| crystal | symmetry | theory | computed excess of the least direct gap over the band gap in TASK [eV] |
|---|---|---|---|
| Al₂As₃GaSi₄ | R3m, #160 | TASK | 0.58 |
| O₄SiTi | Cmcm, #63 | TASK | 0.09 |